When a (100)-oriented film of Rh4NiZn (about 13 Å thick (on the ordered crystal's own axes), with Co for the outermost Ni) is calculated with r2SCAN, the average DOS within approximately ±0.2 eV of the Fermi level is 1.143 states/eV per atom, the spin polarization P close to the Fermi level is 6.05 % and the largest local spin magnetic moment μ_spin is 2.229 μB.
We ran r2SCAN on the (11-20) surface plane of Mn3Fe4 (#160) (4.9 Å film) (remark: not the ground state) and found that its average DOS within approximately ±0.2 eV of the Fermi level is 0.681 states/eV per atom, its spin polarization P close to the Fermi level is -47.57 % and its largest local spin magnetic moment μ_spin is 4.227 μB.
When the (11-20) surface plane of MgLaNi2P2 (#164) (5.9 Å film) is calculated with HSE06, the average DOS within approximately ±0.2 eV of the Fermi level is 0.265 states/eV per atom.
When Ca3Sn (#194) is calculated with optB88-vdW, the average DOS within approximately ±0.2 eV of the Fermi level is 0.319 states/eV per atom.
We ran WC on a (100) film of Zr4N5 (about 11 Å thick) and found that its average DOS within approximately ±0.2 eV of the Fermi level is 0.156 states/eV per atom.
When the (101) surface of Mg2Pt4Pd2B (I4/mmm) (9.3 Å film) is calculated with r2SCAN (remark: doubtful), the average DOS within approximately ±0.2 eV of the Fermi level is 0.513 states/eV per atom.
We ran r2SCAN on La2PdGe2 (#12) and found that its average DOS within approximately ±0.2 eV of the Fermi level is 0.501 states/eV per atom.
When the (110) surface plane of Lu5Ir2 (#15) (11.6 Å film) is calculated with PBEsol, the average DOS within approximately ±0.2 eV of the Fermi level is 0.834 states/eV per atom.